Computed values

| formula | case | method | remark | result |
|---|---|---|---|---|
| F-43m SiGe with [N_Ge] = 1.5×10²¹ cm⁻³ (6.25% of Ge sites) | ordered alloy, periodic array of neutral dopants, at the undoped r2SCAN lattice, site symmetry 3m, no spin-orbit coupling | r2SCAN meta-GGA | not checked against measurements; another form is close in energy, and other methods may prefer it | shift on doping of the lowest level into which the valence band edge splits (minority spin) -0.153 eV; spectral weight of the lowest level into which the valence band edge splits (minority spin) 54 %; shift on doping of the second-lowest level into which the valence band edge splits (minority spin) -0.071 eV; spectral weight of the second-lowest level into which the valence band edge splits (minority spin) 22 % |
| 4H-SiC (P63mc) with Ge on 0.781% of the C sites (3.8×10²⁰ cm⁻³) | periodic array of neutral dopants, site beside 4 Si (quasi-cubic), at the undoped r2SCAN lattice, site symmetry 3m, no spin-orbit coupling | TASK on r2SCAN geometries | not checked against measurements; another form is close in energy, and other methods may prefer it; the valence band edge is ill-defined | shift on doping of the lowest level into which the valence band edge splits -0.071 eV; spectral weight of the lowest level into which the valence band edge splits 75 %; shift on doping of the second-lowest level into which the valence band edge splits 0.447 eV; spectral weight of the second-lowest level into which the valence band edge splits 20 % |
| 4H polytype of SiC (P6₃mc) in which germanium occupies 1.56% of the carbon sites (7.6×10²⁰ dopants per cm³) | periodic array of neutral dopants, site beside 4 Si (quasi-cubic), at the undoped r2SCAN lattice, site symmetry 3m, no spin-orbit coupling | TASK on r2SCAN geometries | not checked against measurements; another form is close in energy, and other methods may prefer it; the valence band edge is ill-defined | shift on doping of the lowest level into which the valence band edge splits -0.178 eV; spectral weight of the lowest level into which the valence band edge splits 62 %; shift on doping of the second-lowest level into which the valence band edge splits 0.455 eV; spectral weight of the second-lowest level into which the valence band edge splits 35 % |
| ZnO (P63mc) with In on 1.39% of the Zn sites (5.9×10²⁰ cm⁻³) | periodic array of neutral dopants, at the undoped r2SCAN lattice, no spin-orbit coupling | r2SCAN meta-GGA | not checked against measurements | shift on doping of the lowest level into which the valence band edge splits -0.249 eV; spectral weight of the lowest level into which the valence band edge splits 9 %; shift on doping of the second-lowest level into which the valence band edge splits 0.010 eV; spectral weight of the second-lowest level into which the valence band edge splits 88 % |
| In2O3 (Ia-3) doped on O sites at an atomic ratio Cl/(Cl + O) = 4.17% (1.9×10²¹ cm⁻³) | periodic array of neutral dopants, at the undoped r2SCAN lattice, no spin-orbit coupling | r2SCAN meta-GGA | not checked against measurements | shift on doping of the lowest level into which the valence band edge splits -0.101 eV; spectral weight of the lowest level into which the valence band edge splits 17 %; shift on doping of the second-lowest level into which the valence band edge splits -0.043 eV; spectral weight of the second-lowest level into which the valence band edge splits 75 % |
| Nb-doped 2H-MoSe2 (P63/mmc, 12.5% of Mo sites substituted, 2.0×10²¹ cm⁻³) | bulk layered crystal, periodic array of neutral dopants, at the undoped r2SCAN+rVV10 lattice, no spin-orbit coupling | HSE06 on r2SCAN+rVV10 geometries | not checked against measurements | shift on doping of the lowest level into which the valence band edge splits (minority spin) -0.759 eV; spectral weight of the lowest level into which the valence band edge splits (minority spin) 8 %; shift on doping of the second-lowest level into which the valence band edge splits (minority spin) 0.337 eV; spectral weight of the second-lowest level into which the valence band edge splits (minority spin) 90 % |
| hexagonal ZnO (P63mc) with Y substituting for 6.25% of the Zn atoms (2.6×10²¹ cm⁻³) | periodic array of neutral dopants, at the undoped r2SCAN lattice, no spin-orbit coupling | r2SCAN meta-GGA | not checked against measurements | shift on doping of the lowest level into which the valence band edge splits -0.582 eV; spectral weight of the lowest level into which the valence band edge splits 8 %; shift on doping of the second-lowest level into which the valence band edge splits 0.004 eV; spectral weight of the second-lowest level into which the valence band edge splits 76 % |
| 3C-SiC (F-43m) with B on 3.7% of the C sites (1.8×10²¹ cm⁻³) | periodic array of neutral dopants, at the undoped r2SCAN lattice, no spin-orbit coupling | r2SCAN meta-GGA | not checked against measurements; its carriers are neither clearly free nor bound; the valence band edge is ill-defined | shift on doping of the lowest level into which the valence band edge splits (minority spin) -0.298 eV; spectral weight of the lowest level into which the valence band edge splits (minority spin) 44 %; shift on doping of the second-lowest level into which the valence band edge splits (minority spin) 0.500 eV; spectral weight of the second-lowest level into which the valence band edge splits (minority spin) 55 % |
| hexagonal GaN (P63mc) with Si substituting for 6.25% of the Ga atoms (2.7×10²¹ cm⁻³) | periodic array of neutral dopants, at the undoped r2SCAN lattice, no spin-orbit coupling | r2SCAN meta-GGA | not checked against measurements | shift on doping of the lowest level into which the valence band edge splits -0.735 eV; spectral weight of the lowest level into which the valence band edge splits 7 %; shift on doping of the second-lowest level into which the valence band edge splits -0.077 eV; spectral weight of the second-lowest level into which the valence band edge splits 83 % |
| SiGe:In (F-43m, N_In = 7.3×10²⁰ cm⁻³, 3.12% of Ge sites) | ordered alloy, periodic array of neutral dopants, at the undoped r2SCAN lattice, no spin-orbit coupling | HSE06 on r2SCAN geometries | not checked against measurements | shift on doping of the lowest level into which the valence band edge splits -0.841 eV; spectral weight of the lowest level into which the valence band edge splits 8 %; shift on doping of the second-lowest level into which the valence band edge splits 0.178 eV; spectral weight of the second-lowest level into which the valence band edge splits 91 % |
| beta-Ga2O3 (C2/m) containing 1.6×10²¹ selenium atoms per cubic centimeter in place of 2.78% of its oxygen atoms | periodic array of neutral dopants, site beside 3 Ga (1 of them tetrahedral), at the undoped r2SCAN lattice, no spin-orbit coupling | LAK on r2SCAN geometries | not checked against measurements | shift on doping of the lowest level into which the valence band edge splits -0.134 eV; spectral weight of the lowest level into which the valence band edge splits 59 %; shift on doping of the second-lowest level into which the valence band edge splits -0.077 eV; spectral weight of the second-lowest level into which the valence band edge splits 11 %; shift on doping of the third-lowest level into which the valence band edge splits 0.761 eV; spectral weight of the third-lowest level into which the valence band edge splits 16 % |
| GaAs:Cd (F-43m, N_Cd = 8.1×10²⁰ cm⁻³, 3.7% of Ga sites) | periodic array of neutral dopants, at the undoped r2SCAN lattice, no spin-orbit coupling | r2SCAN meta-GGA | not checked against measurements | shift on doping of the lowest level into which the valence band edge splits -0.519 eV; spectral weight of the lowest level into which the valence band edge splits 11 %; shift on doping of the second-lowest level into which the valence band edge splits 0.149 eV; spectral weight of the second-lowest level into which the valence band edge splits 88 % |
| indium-doped silicon (Fd-3m) with a substitutional dopant concentration of 7.7×10²⁰ cm⁻³ (1.56 at.%) | periodic array of neutral dopants, at the undoped r2SCAN lattice, no spin-orbit coupling | r2SCAN meta-GGA | not checked against measurements | shift on doping of the lowest level into which the valence band edge splits -0.649 eV; spectral weight of the lowest level into which the valence band edge splits 15 %; shift on doping of the second-lowest level into which the valence band edge splits 0.198 eV; spectral weight of the second-lowest level into which the valence band edge splits 83 % |
| thallium-doped germanium (Fd-3m) with a substitutional dopant concentration of 6.8×10²⁰ cm⁻³ (1.56 at.%) | periodic array of neutral dopants, at the undoped r2SCAN lattice, no spin-orbit coupling, conduction band edge taken at L | LAK on r2SCAN geometries | not checked against measurements | shift on doping of the lowest level into which the valence band edge splits -0.821 eV; spectral weight of the lowest level into which the valence band edge splits 9 %; shift on doping of the second-lowest level into which the valence band edge splits 0.180 eV; spectral weight of the second-lowest level into which the valence band edge splits 89 % |
| 3C-SiC (F-43m) at a substitutional Al doping level of 4.5×10²⁰/cm³ (0.926% of Si sites) | periodic array of neutral dopants, at the undoped r2SCAN lattice, no spin-orbit coupling | r2SCAN meta-GGA | not checked against measurements | shift on doping of the lowest level into which the valence band edge splits -0.238 eV; spectral weight of the lowest level into which the valence band edge splits 8 %; shift on doping of the second-lowest level into which the valence band edge splits 0.047 eV; spectral weight of the second-lowest level into which the valence band edge splits 91 % |
| 3C-SiC (space group F-43m) doped with 1.8×10²¹ cm⁻³ As occupying 3.7% of the C sites | periodic array of neutral dopants, at the undoped r2SCAN lattice, no spin-orbit coupling | r2SCAN meta-GGA | not checked against measurements | shift on doping of the lowest level into which the valence band edge splits -0.502 eV; spectral weight of the lowest level into which the valence band edge splits 16 %; shift on doping of the second-lowest level into which the valence band edge splits 0.119 eV; spectral weight of the second-lowest level into which the valence band edge splits 82 % |
| ZnO (P63mc) with Sb on 1.39% of the Zn sites (5.9×10²⁰ cm⁻³) | periodic array of neutral dopants, at the undoped r2SCAN lattice, site symmetry 3m, no spin-orbit coupling | TASK on r2SCAN geometries | not checked against measurements; another form is close in energy, and other methods may prefer it | shift on doping of the lowest level into which the valence band edge splits -0.280 eV; spectral weight of the lowest level into which the valence band edge splits 13 %; shift on doping of the second-lowest level into which the valence band edge splits 0.037 eV; spectral weight of the second-lowest level into which the valence band edge splits 82 % |
| GaN (P63mc) with Ge on 1.39% of the Ga sites (6.1×10²⁰ cm⁻³) | periodic array of neutral dopants, at the undoped r2SCAN lattice, no spin-orbit coupling | TASK on r2SCAN geometries | not checked against measurements | shift on doping of the lowest level into which the valence band edge splits -0.355 eV; spectral weight of the lowest level into which the valence band edge splits 7 %; shift on doping of the second-lowest level into which the valence band edge splits -0.005 eV; spectral weight of the second-lowest level into which the valence band edge splits 92 % |
| R3m InGaZnO4 with 25% of the Ga atoms replaced by B (3.1×10²¹ cm⁻³) | crystal with Ga and Zn in separate layers, periodic array of neutral dopants, at the undoped r2SCAN lattice, site symmetry 3m, no spin-orbit coupling | HSE06 on r2SCAN geometries | not checked against measurements; the valence band edge is ill-defined | shift on doping of the lowest level into which the valence band edge splits -0.499 eV; spectral weight of the lowest level into which the valence band edge splits 7 %; shift on doping of the second-lowest level into which the valence band edge splits -0.176 eV; spectral weight of the second-lowest level into which the valence band edge splits 20 %; shift on doping of the third-lowest level into which the valence band edge splits 0.282 eV; spectral weight of the third-lowest level into which the valence band edge splits 41 % |
| 4H polytype of SiC (P6₃mc) in which nitrogen occupies 1.56% of the silicon sites (7.6×10²⁰ dopants per cm³) | periodic array of neutral dopants, site beside 4 C (quasi-cubic), at the undoped r2SCAN lattice, site symmetry m, no spin-orbit coupling | LAK on r2SCAN geometries | not checked against measurements; another form is close in energy, and other methods may prefer it; the valence band edge is ill-defined | shift on doping of the lowest level into which the valence band edge splits (minority spin) -0.227 eV; spectral weight of the lowest level into which the valence band edge splits (minority spin) 20 %; shift on doping of the second-lowest level into which the valence band edge splits (minority spin) 0.005 eV; spectral weight of the second-lowest level into which the valence band edge splits (minority spin) 49 %; shift on doping of the third-lowest level into which the valence band edge splits (minority spin) 0.497 eV; spectral weight of the third-lowest level into which the valence band edge splits (minority spin) 21 % |
| P-doped 2H-MoS2 (P63/mmc, 6.25% of S sites substituted, 2.3×10²¹ cm⁻³) | bulk layered crystal, periodic array of neutral dopants, at the undoped r2SCAN+rVV10 lattice, no spin-orbit coupling | LAK on r2SCAN+rVV10 geometries | not checked against measurements | shift on doping of the lowest level into which the valence band edge splits -0.630 eV; spectral weight of the lowest level into which the valence band edge splits 14 %; shift on doping of the second-lowest level into which the valence band edge splits 0.315 eV; spectral weight of the second-lowest level into which the valence band edge splits 82 % |
| 3C-SiC (F-43m) at a substitutional Sn doping level of 4.5×10²⁰/cm³ (0.926% of C sites) | periodic array of neutral dopants, at the undoped r2SCAN lattice, no spin-orbit coupling | r2SCAN meta-GGA | not checked against measurements | shift on doping of the lowest level into which the valence band edge splits -0.082 eV; spectral weight of the lowest level into which the valence band edge splits 84 %; shift on doping of the second-lowest level into which the valence band edge splits 0.744 eV; spectral weight of the second-lowest level into which the valence band edge splits 12 % |
| gallium-doped silicon (Fd-3m) with a substitutional dopant concentration of 9.2×10²⁰ cm⁻³ (1.85 at.%) | periodic array of neutral dopants, at the undoped r2SCAN lattice, no spin-orbit coupling | TASK on r2SCAN geometries | not checked against measurements | shift on doping of the lowest level into which the valence band edge splits -0.705 eV; spectral weight of the lowest level into which the valence band edge splits 8 %; shift on doping of the second-lowest level into which the valence band edge splits 0.183 eV; spectral weight of the second-lowest level into which the valence band edge splits 91 % |
| In2O3 (Ia-3) doped on O sites at an atomic ratio H/(H + O) = 4.17% (1.9×10²¹ cm⁻³) | periodic array of neutral dopants, at the undoped r2SCAN lattice, no spin-orbit coupling | HSE06 on r2SCAN geometries | not checked against measurements | shift on doping of the lowest level into which the valence band edge splits -0.150 eV; spectral weight of the lowest level into which the valence band edge splits 9 %; shift on doping of the second-lowest level into which the valence band edge splits -0.087 eV; spectral weight of the second-lowest level into which the valence band edge splits 28 %; shift on doping of the third-lowest level into which the valence band edge splits -0.008 eV; spectral weight of the third-lowest level into which the valence band edge splits 57 % |
| 2H-stacked MoTe2 (P63/mmc) in which arsenic substitutes for 2.08% of the tellurium atoms (impurity density 5.4×10²⁰ cm⁻³) | bulk layered crystal, periodic array of neutral dopants, at the undoped r2SCAN+rVV10 lattice, no spin-orbit coupling | TASK on r2SCAN+rVV10 geometries | not checked against measurements | shift on doping of the lowest level into which the valence band edge splits -0.343 eV; spectral weight of the lowest level into which the valence band edge splits 18 %; shift on doping of the second-lowest level into which the valence band edge splits 0.139 eV; spectral weight of the second-lowest level into which the valence band edge splits 80 % |
| In2O3 (Ia-3) doped with niobium to 9.5×10²⁰ cm⁻³ (3.12% of the indium sites) | periodic array of neutral dopants, site beside 6 O, at the undoped r2SCAN lattice, site symmetry 2, no spin-orbit coupling | r2SCAN meta-GGA | not checked against measurements; another form is close in energy, and other methods may prefer it | shift on doping of the lowest level into which the valence band edge splits -0.299 eV; spectral weight of the lowest level into which the valence band edge splits 8 %; shift on doping of the second-lowest level into which the valence band edge splits -0.060 eV; spectral weight of the second-lowest level into which the valence band edge splits 82 % |
| N-doped 2H-MoSe2 (P63/mmc, 6.25% of Se sites substituted, 2.0×10²¹ cm⁻³) | bulk layered crystal, periodic array of neutral dopants, at the undoped r2SCAN+rVV10 lattice, no spin-orbit coupling | TASK on r2SCAN+rVV10 geometries | not checked against measurements; its carriers are neither clearly free nor bound; the valence band edge is ill-defined | shift on doping of the lowest level into which the valence band edge splits -0.348 eV; spectral weight of the lowest level into which the valence band edge splits 58 %; shift on doping of the second-lowest level into which the valence band edge splits 1.131 eV; spectral weight of the second-lowest level into which the valence band edge splits 29 % |
| In2O3 (Ia-3) with Ta on 6.25% of the In sites (1.9×10²¹ cm⁻³) | periodic array of neutral dopants, site beside 6 O, at the undoped r2SCAN lattice, site symmetry 2, no spin-orbit coupling | TASK on r2SCAN geometries | not checked against measurements; another form is close in energy, and other methods may prefer it; its carriers just fill a band of the ordered array, and might be free in a random alloy | shift on doping of the lowest level into which the valence band edge splits -0.225 eV; spectral weight of the lowest level into which the valence band edge splits 51 %; shift on doping of the second-lowest level into which the valence band edge splits -0.104 eV; spectral weight of the second-lowest level into which the valence band edge splits 27 % |
| indium-doped Si3Ge (P-4m2) containing 1.9×10²⁰ cm⁻³ of substitutional In_Ge (1.56% of that sublattice) | ordered alloy, periodic array of neutral dopants, at the undoped r2SCAN lattice, no spin-orbit coupling | r2SCAN meta-GGA | not checked against measurements | shift on doping of the lowest level into which the valence band edge splits -0.195 eV; spectral weight of the lowest level into which the valence band edge splits 16 %; shift on doping of the second-lowest level into which the valence band edge splits 0.074 eV; spectral weight of the second-lowest level into which the valence band edge splits 83 % |
| In2O3 (Ia-3) doped on O sites at an atomic ratio F/(F + O) = 4.17% (1.9×10²¹ cm⁻³) | periodic array of neutral dopants, at the undoped r2SCAN lattice, no spin-orbit coupling | HSE06 on r2SCAN geometries | not checked against measurements | shift on doping of the lowest level into which the valence band edge splits -0.099 eV; spectral weight of the lowest level into which the valence band edge splits 35 %; shift on doping of the second-lowest level into which the valence band edge splits -0.020 eV; spectral weight of the second-lowest level into which the valence band edge splits 60 % |
| In2O3 (Ia-3) with Ta on 3.12% of the In sites (9.5×10²⁰ cm⁻³) | periodic array of neutral dopants, site beside 6 O, at the undoped r2SCAN lattice, site symmetry 2, no spin-orbit coupling | HSE06 on r2SCAN geometries | not checked against measurements; another form is close in energy, and other methods may prefer it | shift on doping of the lowest level into which the valence band edge splits -0.301 eV; spectral weight of the lowest level into which the valence band edge splits 8 %; shift on doping of the second-lowest level into which the valence band edge splits -0.061 eV; spectral weight of the second-lowest level into which the valence band edge splits 82 % |
| N-substituted Si3Ge (P-4m2, 12.5% of the Ge sublattice, dopant concentration 1.5×10²¹ cm⁻³) | ordered alloy, periodic array of neutral dopants, at the undoped r2SCAN lattice, site symmetry m, no spin-orbit coupling | TASK on r2SCAN geometries | not checked against measurements; another form is close in energy, and other methods may prefer it | shift on doping of the lowest level into which the valence band edge splits (minority spin) -0.158 eV; spectral weight of the lowest level into which the valence band edge splits (minority spin) 46 %; shift on doping of the second-lowest level into which the valence band edge splits (minority spin) -0.061 eV; spectral weight of the second-lowest level into which the valence band edge splits (minority spin) 31 % |